Compound, Space group, System, Method, Remark, Result
"H/Ru(0001) (1 ML, fcc hollow)", -, "surface Ru atom (bonded to 2 H and 9 Ru; level with the adsorbate-free surface's top heavy atom) beside intact adsorbed Hf(NMe2)4, surface coverage 0.99 nm⁻²", RPBE ΔSCF on r²SCAN+rVV10 geometries, "its lab check passed, but had no case like this; partly dissociated, with a bond stretched by over 18%; a bond of the surface opens", binding energy Eb of the ruthenium 3d5/2 level with respect to the Fermi energy after calibration to one experimental line 279.72 eV; Ru 3d5/2 binding energy shift relative to the substrate peak -0.28 eV
o-HfO₂, "Pca2₁, #29", "oxygen divacancy (v_{O}–v_{O}), ground-state configuration in each charge state", DFT-HSE06, the pair may not be bound; a doubtful electronic state; not checked against measurements, "ΔE^f (q = +2, EF = Ev, hydrostatic, ΔV/V0 = -1.5%) -22 meV; ΔE^f (q = +2, EF = Ev, hydrostatic, ΔV/V0 = +1.5%) 2 meV; change in defect formation energy at +2% biaxial strain in the (001) plane for charge state +2, with the Fermi level at the VBM -87 meV; change in defect formation energy at -1% strain under uniaxial stress along [100], charge state +2, Fermi level at the VBM 1 meV; change in defect formation energy at +1% strain under uniaxial stress along [100], charge state +2, Fermi level at the VBM -14 meV"